Simulation summary

Bi1 Mn3 O8 Tl2 (No. 166) by r2SCAN -> computed gap between occupied and unoccupied bands at the sampled k-points (may overestimate the band gap, reported as 0 below 0.1 eV) 0.00 eV
HfWO5 (I4mm) by PET-MAD-S 1.6 (machine-learned potential) (remark: without LO-TO splitting) -> ω_max(Γ) 1035 1/cm
Cu1 Ir1 (No. 166) by revPBE -> DOS near E_F (about ±0.2 eV) 1.243 states/eV per atom, average band velocity magnitude at E_F 3.471 10⁵ m/s
Na1 Nb1 O3 (No. 160), biaxial ε_∥ = +2.4%, (0001) plane by PBE0 -> computed band gap 4.54 eV [measured: unstrained Na1 Nb1 O3 (perovskite, Pbcm): band gap = 3.3 eV]
Ba2SrTi3O9 (Cmmm), +2% biaxial strain in the (001) plane, other dimensions held by r2SCAN -> conduction-band effective mass 0.66 m_e
Co1 Ge1 Ni1 Si1 (No. 31) by revTPSS (remark: doubtful: it includes the strain energy of another functional's geometry) -> enthalpy of formation -0.47 eV per atom
Al7 Co1 (No. 10), biaxial ε_∥ = +1.5%, (001) plane by PBE -> DOS near E_F (about ±0.2 eV) 0.466 states/eV per atom
C1 Ge5 (No. 189), biaxial ε_∥ = +2%, (0001) plane by PET-MAD-S 1.6 (machine-learned potential) -> E_strain 9.440 meV per atom, mean in-plane normal stress in the tension-positive convention 3.888 GPa
YMn2O4 (C2/c) by SevenNet-0 (machine-learned potential) (remark: not the ground state) -> bulk elastic modulus 110 GPa
C3 Hf1 Nb1 Ta1 (No. 156), -3% [0001] uniaxial strain by PBE -> average lateral strain 0.785 %
Cs1 F4 K1 Mn1 (No. 107) by PBEsol+U -> directional harmonic mean hole mass ⟨1/m_h*⟩⁻¹ 1.125 m_e, maximum site-projected spin moment 4.657 μB
Ni2 Pt1 (No. 10) by PBEsol -> lattice parameter a 4.398 Å, lattice parameter b 2.635 Å, c-axis length 6.274 Å, volumetric mass density 14.28 g/cc, avg. NN distance r_NN 2.518 Å, β angle of the conventional unit cell 92.09 deg
B1 Br1 N2 Sr2 (No. 166), -3% equibiaxial strain in (0001), other strain components zero by revPBE+D3(BJ) -> computed minimum vertical band gap 3.579 eV
AlAg (C2/m), -1% biaxial strain in the (100) plane by PET-MAD-S 1.6 (machine-learned potential) -> E_strain 1.299 meV per atom, mean in-plane normal stress in the tension-positive convention -1.283 GPa
Mg2 Pb4 S1 Se4 Te1 (No. 38) by PBEsol -> volumetric mass density 7.012 g/cc, avg. NN distance r_NN 2.770 Å, lattice parameter a 6.029 Å, lattice parameter b 6.027 Å, c-axis length 17.63 Å, average of the 6 shortest interatomic distances from the Mg site 2.908 Å
rhombohedral V₂O₃ by PBE (remark: doubtful) -> DOS near E_F (about ±0.2 eV) 0.271 states/eV per atom, spin polarization P close to the Fermi level 30.15 %